Simulation summary

* SrMg₅N₂Sb₂ (space group I4/mmm, No. 139): PET-OMAD-S (machine-learned potential) (remark: doubtful: the cell and its end members may not have kept one structure) energy of mixing from Sr3NSb and Mg3NSb in the Pm-3m structure 54.15 meV/atom